1. polar orthorhombic (space group No. 29) ZrO2 co-substituted with Y (6.25% of cation sites) and Ce (3.12% of cation sites) plus compensating O-site vacancies (1.56% of O sites), stress-free, one quasi-random Zr29Y2CeO63 cell, uniform polarization reversal with the polar and spacer layers swapping roles: DFT (PBEsol) (remark: not checked against measurements) polarisation switching barrier 31.6 meV per formula unit, energy of the polarization-reversed state with respect to the starting state, for a fixed dopant arrangement 19.9 meV per formula unit, spontaneous polarization Ps (half the switched charge along c) 45.6 μC cm⁻²
2. Hf0.5Zr0.5O2 (Pca2₁) doped with Ce at 6.25% of the cation sublattice, (001) film at -1% biaxial strain, one quasi-random Hf15Zr15Ce2O64 cell, uniform polarization reversal through the tetragonal structure: DFT-LDA (remark: not checked against measurements) polarisation switching barrier 42.8 meV per formula unit, energy of the polarization-reversed state with respect to the starting state, for a fixed dopant arrangement 2.7 meV per formula unit, spontaneous polarization Ps (half the switched charge along c) 56.0 μC cm⁻²
3. V,N-codoped polar orthorhombic Hf0.5Zr0.5O2 (Pca2₁) with V on 6.25% of cation sites and N on 3.12% of anion sites, stress-free, one quasi-random Hf15Zr15V2O62N2 cell, uniform polarization reversal through the tetragonal structure: DFT-LDA (remark: not checked against measurements) polarisation switching barrier 60.7 meV per formula unit, energy of the polarization-reversed state with respect to the starting state, for a fixed dopant arrangement 11.1 meV per formula unit, spontaneous polarization Ps (half the switched charge along c) 53.9 μC cm⁻²
4. wurtzite Ga0.75Sc0.25N with 4.17% Gd on the cation sublattice, stress-free, one quasi-random Ga34Sc12Gd2N48 cell, uniform polarization reversal through the layered hexagonal structure: HSE06 on r2SCAN+rVV10 geometries (remark: not checked against measurements) polarisation switching barrier 257.3 meV per formula unit
5. Ca and Hf co-doped wurtzite GaN (8.33% and 8.33% of cation sites, respectively), stress-free, one quasi-random Ga40Ca4Hf4N48 cell, uniform polarization reversal through the layered hexagonal structure: r2SCAN meta-GGA (remark: not checked against measurements) polarisation switching barrier 349.6 meV per formula unit, energy of the polarization-reversed state with respect to the starting state, for a fixed dopant arrangement 13.3 meV per formula unit, spontaneous polarization Ps (half the switched charge along c) 123.1 μC cm⁻²
6. orthorhombic Pca2₁ HfO2, (101) film at -1% biaxial strain, uniform polarization reversal through the tetragonal structure: r2SCAN meta-GGA (remark: not checked against measurements) polarisation switching barrier 89.0 meV per formula unit, spontaneous polarization Ps (half the switched charge along c) 54.1 μC cm⁻²
7. polar orthorhombic (Pca21) Hf0.75Zr0.25O2, stress-free, one quasi-random Hf24Zr8O64 cell, uniform polarization reversal through the tetragonal structure: r2SCAN+rVV10 (remark: not checked against measurements) polarisation switching barrier 73.4 meV per formula unit, spontaneous polarization Ps (half the switched charge along c) 53.8 μC cm⁻²
8. Ta,N-codoped polar orthorhombic Hf0.5Zr0.5O2 (Pca2₁) with Ta on 6.25% of cation sites and N on 3.12% of anion sites, stress-free, one quasi-random Hf15Zr15Ta2O62N2 cell, lowest unconstrained path found for polarization reversal in 32 formula units: DFT (PBEsol) (remark: not checked against measurements) polarisation switching barrier 55.9 meV per formula unit
9. wz-Zn0.67Mg0.33O with Ti and compensating vacancies on 2.08% and 2.08% of the cation lattice sites, respectively, stress-free, one quasi-random Zn30Mg16TiO48 cell, lowest unconstrained path found for polarization reversal in 48 formula units: r2SCAN meta-GGA (remark: not checked against measurements) polarisation switching barrier 34.4 meV per formula unit
10. polar Pca2₁ phase of HfO2 with 3.12 cat.% Sr and compensating vacancies on 1.56% of O sites, (001) film at -2% biaxial strain, one quasi-random Hf31SrO63 cell, uniform polarization reversal through the tetragonal structure: DFT (PBEsol) (remark: not checked against measurements; the tetragonal structure is distorted) polarisation switching barrier 72.4 meV per formula unit, energy of the polarization-reversed state with respect to the starting state, for a fixed dopant arrangement 33.4 meV per formula unit, spontaneous polarization Ps (half the switched charge along c) 55.1 μC cm⁻²
11. ZrO2 (Pca2₁) doped with Ti at 25% of the cation sublattice, stress-free, one quasi-random Zr24Ti8O64 cell, uniform polarization reversal with the polar and spacer layers swapping roles: r2SCAN+rVV10 (remark: not checked against measurements) polarisation switching barrier 15.6 meV per formula unit, energy of the polarization-reversed state with respect to the starting state, for a fixed dopant arrangement -17.5 meV per formula unit, spontaneous polarization Ps (half the switched charge along c) 36.1 μC cm⁻²
12. wurtzite GaN with 41.7% Lu on the cation sublattice, stress-free, one quasi-random Ga28Lu20N48 cell, uniform polarization reversal through the layered hexagonal structure: DFT (PBEsol) (remark: not checked against measurements) polarisation switching barrier 161.5 meV per formula unit, energy of the polarization-reversed state with respect to the starting state, for a fixed dopant arrangement -4.0 meV per formula unit, spontaneous polarization Ps (half the switched charge along c) 106.6 μC cm⁻²